Computed values

1. CrB-type YGe, r2SCAN-relaxed structure, c < a < b: HSE Sharvin conductance per unit area through the (001) plane 0.680 ×10¹⁵ S/m², Sharvin conductance per unit area through the (100) plane 0.169 ×10¹⁵ S/m², Sharvin conductance per unit area through the (010) plane 0.269 ×10¹⁵ S/m², Sharvin conductance per unit area through the (110) plane 0.193 ×10¹⁵ S/m², Sharvin conductance per unit area through the (101) plane 0.510 ×10¹⁵ S/m², Sharvin conductance per unit area through the (011) plane 0.641 ×10¹⁵ S/m²
2. tetragonal LaIr2Si2 [P4/nmm], r2SCAN lattice parameters and atomic positions: GGA-PBEsol Sharvin conductance per unit area through the (001) plane 0.240 ×10¹⁵ S/m², Sharvin conductance per unit area through the (100) plane 0.586 ×10¹⁵ S/m², Sharvin conductance per unit area through the (110) plane 0.589 ×10¹⁵ S/m², Sharvin conductance per unit area through the (101) plane 0.562 ×10¹⁵ S/m², Sharvin conductance per unit area through the (111) plane 0.573 ×10¹⁵ S/m²
3. B19 AuCd, structure optimized with r2SCAN, axes chosen so that c > a > b: r²SCAN Sharvin conductance per unit area through the (111) plane 0.794 ×10¹⁵ S/m²
4. cubic ScRh3C [Pm-3m], r2SCAN lattice parameters and atomic positions: r2SCAN+SOC (remark: its Fermi surface is small, so slight doping could change this greatly) Sharvin conductance per unit area through the (001) plane 0.0362 ×10¹⁵ S/m², Sharvin conductance per unit area through the (110) plane 0.0325 ×10¹⁵ S/m², Sharvin conductance per unit area through the (111) plane 0.0326 ×10¹⁵ S/m²